| formula | system | functional | remark | work function change upon coating [eV] |
|---|---|---|---|---|
| clean tungsten (110) surface | ordered monolayer of the carboxylic acid C13H10O2 (R-COOH → RCOO* + ½ H2, R = biphenyl-4-yl), grafting density 3.54 molecules/nm², 1 per simulation cell | BEEF-vdW on rev-vdW-DF2 geometries | this kind of calculation missed its lab check; such changes were mostly too negative; a carboxylate has bent over, and binds through its carbon too | -0.82 |
| clean aluminum (111) surface | ordered monolayer of the phosphonic acid C12H27O3P (R-PO(OH)2 → RPO3* + H2, R = dodecyl), grafting density 4.15 molecules/nm², 2 per simulation cell | BEEF-vdW on rev-vdW-DF2 geometries | this kind of calculation missed its lab check; such changes were mostly too negative; a thicker slab binds a little more weakly | -1.00 |
| bare RuAl(110) | ordered monolayer of the thiol C11H24OS (R-SH → RS* + ½ H2, R = 11-hydroxyundecyl), 5.32 molecules per nm², 2 per cell | optB88-vdW on rev-vdW-DF2 geometries | this kind of calculation missed its lab check; r2SCAN+rVV10's magnetism here may be an artefact; such changes were mostly too negative; noisy by about 0.05 eV | -0.09 |
| clean ruthenium (0001) surface | ordered monolayer of the amine C10H6F17N (R-NH2 → RNH2*, R = 1H,1H,2H,2H-perfluorodecyl), grafting density 2.65 molecules/nm², 1 per simulation cell | optB88-vdW on rev-vdW-DF2 geometries | this kind of calculation missed its lab check; such changes were mostly too negative; noisy by about 0.05 eV | -1.28 |